Calculated properties

DD-PBE0 run on chlorine incorporated in place of oxygen in an amorphous oxide of In, Ga and Zn in the atomic ratio 2:2:1, mean of the values at the individual sites (remark: a learned potential made the glass; not checked against measurements; a lower hop is often missed; one hop doesn't show how mobile it is; the sites that gave a value needn't be typical) finished: lowest single-hop barrier (charge +1, Cl moves to another place) = 1.19 eV
DD-PBE0 run on O-site Cl dopant in a-InGaZnO₄, mean of the values at the individual sites (remark: a learned potential made the glass; not checked against measurements; a lower hop is often missed; one hop doesn't show how mobile it is) finished: lowest single-hop barrier (charge +1, Cl moves to another place) = 1.87 eV